DFT results

Experimentally, NaV2O5 (α', Pmn21) has a density of 3.47 g/cm³ (X-ray density from lattice constants). r²SCAN predicts that NaV2O5 [Pmmn] has a crystal density of 3.51 g/cm³, an energy relative to competing phases of -21 meV/atom and a cohesive energy of 5.65 eV per atom.
As measured, FeCl3 (R-3) has a density of 2.898 g/cm³ (298 K) and a cohesive energy of 1180.8 kJ/mol (standard enthalpy of atomisation at 298 K). r²SCAN predicts that molysite (FeCl₃) has a crystal density of 2.76 g/cm³, an energy relative to competing phases of -211 meV/atom and a cohesive energy of 3.23 eV per atom.
r2SCAN+rVV10 predicts that Rb₂ReI₆ (rubidium rhenium iodide) [Fm3̄m] has a crystal density of 5.20 g/cm³, an energy relative to competing phases of -24 meV/atom and a cohesive energy of 2.87 eV per atom.
Experimentally, AgAlS2 (I-42d) has a density of 3.94 g/cm³ (chalcopyrite). r²SCAN gives chalcopyrite AgAlS₂ a crystal density of 3.90 g/cm³ and an energy relative to competing phases of -81 meV/atom.
r²SCAN predicts that Cs₂NaGaF₆ (cesium sodium gallium fluoride) [C2/m] has a crystal density of 3.71 g/cm³, an energy relative to competing phases of 94 meV/atom and a cohesive energy of 4.03 eV per atom.
r²SCAN gives K4PtAu2 [I-42d] a crystal density of 5.39 g/cm³, an energy relative to competing phases of 108 meV/atom and a cohesive energy of 2.45 eV per atom.
In experiments on F1 Gd1 O1 (phase not stated), the density is 7.67 g/cm³. r²SCAN gives F1 Gd1 O1 [C2/m] a crystal density of 5.64 g/cm³, an energy relative to competing phases of 186 meV/atom and a cohesive energy of 6.50 eV per atom.
GGA-PBE gives CaRh2B2 [Fddd] a crystal density of 6.10 g/cm³, a cohesive energy of 5.78 eV per atom and a N(EF) of 0.18 per eV per atom.
r²SCAN predicts that Ti₄Al₃C₂ (titanium aluminum carbide) [P3m1] has a crystal density of 3.84 g/cm³, an energy relative to competing phases of 155 meV/atom, a cohesive energy of 5.56 eV per atom and a N(EF) of 0.53 per eV per atom.
r2SCAN+rVV10 predicts that Pb4Hg3Br10 [I422] has a crystal density of 6.86 g/cm³, an energy relative to competing phases of 71 meV/atom and a cohesive energy of 2.52 eV per atom.
GGA-PBE gives B2 N2 Ti3 [R3̄m] a crystal density of 5.01 g/cm³, an energy relative to competing phases of 31 meV/atom, a cohesive energy of 6.96 eV per atom and a N(EF) of 0.25 per eV per atom.
r2SCAN+rVV10 predicts that Mn(NH3)H2 [C2/m] has a crystal density of 1.70 g/cm³, an energy relative to competing phases of 68 meV/atom and a cohesive energy of 3.02 eV per atom.
Experiment gives B2 O6 U1 (C2/c) a density of 5.1 g/cm³ (calculated from X-ray cell, X-ray diffraction). r2SCAN+U gives B2 O6 U1 [C2/c] a crystal density of 5.01 g/cm³ and an energy relative to competing phases of -44 meV/atom.
r2SCAN+rVV10 gives NbVI6 [P2/m] a crystal density of 5.44 g/cm³, an energy relative to competing phases of 86 meV/atom, a cohesive energy of 3.15 eV per atom and a N(EF) of 0.22 per eV per atom.
r²SCAN predicts that B1 Ca3 N3 [P4/mmm] has a crystal density of 2.82 g/cm³ and an energy relative to competing phases of -52 meV/atom.
r²SCAN gives NaUF6 [Fm-3m] a crystal density of 3.77 g/cm³, an energy relative to competing phases of -48 meV/atom and a cohesive energy of 5.14 eV per atom.